At the r2SCAN+rVV10 level, C<sub>13</sub>H<sub>19</sub>ClINO (P-1, No. 2) shows a size of the N NMR quadrupolar coupling C<sub>Q</sub> of 1.00 MHz, a maximum nitrogen nuclear quadrupole resonance (NQR) frequency of 0.909 MHz, a V<sub>zz</sub>(I) of 5.96 ×10²¹ V/m², an EFG asymmetry (I) of 0.62, a size of the I NMR quadrupolar coupling C<sub>Q</sub> of 99.1 MHz and a maximum iodine nuclear quadrupole resonance (NQR) frequency of 27.9 MHz. According to r2SCAN meta-GGA, HfZrV<sub>4</sub> (F222, No. 22) has a DOS at E<sub>F</sub> of 1.10 per eV per atom. At the r2SCAN + SOC level, Li<sub>2</sub>Ti<sub>2</sub>Pt<sub>2</sub>GaAl (P-4m2, No. 115) shows a r2SCAN-calculated gap including spin-orbit effects of 1.12 eV. According to r2SCAN+rVV10, CuI<sub>2</sub>Cl (P2<sub>1</sub>/m, No. 11) has a ⟨q<sub>Bader</sub>⟩(Cu) of 0.56 e, a ⟨q<sub>Bader</sub>⟩(I) of 0.02 e and a ⟨q<sub>Bader</sub>⟩(Cl) of -0.61 e. According to r2SCAN meta-GGA, LaMgZn (P-6m2, No. 187) has an ε<sub>1</sub> at 633 nm of -11 and a dielectric loss factor ε″ at 633 nm wavelength of 18. At the HSE06 hybrid DFT level, Cu2NiBr8 (P-1) shows a maximum absolute local magnetic moment on Ni (atomic-sphere integration) of 1.63 μ_B, a maximum absolute local magnetic moment on Cu (atomic-sphere integration) of 0.54 μ_B and a maximum absolute local magnetic moment on Br (atomic-sphere integration) of 0.12 μ_B. According to HSE06 hybrid DFT, CuNiFe<sub>4</sub>O<sub>8</sub> (C2/m, No. 12) has a calculated bandgap energy of 2.5 eV. According to r2SCAN meta-GGA, MnNiAl<sub>2</sub> (P4/mmm, No. 123) has an ε<sub>1</sub> at 633 nm of -1.1 and a dielectric loss factor ε″ at 633 nm wavelength of 11. At the r2SCAN+rVV10 level, Ca<sub>6</sub>Bi<sub>3</sub>P (C2/m, No. 12) shows a b-axis electron effective mass of 0.13 m0, an electron effective mass in a direction tilted 4 degrees from the c axis of 0.17 m0 and a conduction-band effective mass 4° off the bc-plane normal of 0.27 m0. At the r2SCAN meta-GGA level, LaMgIn<sub>4</sub>O<sub>8</sub> (R3m, No. 160) shows a formation enthalpy of -2.2 eV per atom. According to r2SCAN+rVV10, K<sub>3</sub>Ga<sub>3</sub>As<sub>4</sub> (Pnna, No. 52) has an effective mass of electrons along the crystallographic a axis of 0.12 m0, a c-axis electron effective mass of 0.15 m0 and a b-axis electron effective mass of 0.21 m0. According to r2SCAN meta-GGA, Eu2Ru2O7 (Fd-3m) has a volume-specific absorption cross-section σ<sub>abs</sub>/V of a small sphere in H₂O (400–700 nm) of 9.9 μm²/μm³ and a volume-specific absorption cross-section σ<sub>abs</sub>/V of a small sphere in H₂O (700–1350 nm) of 5.9 μm²/μm³.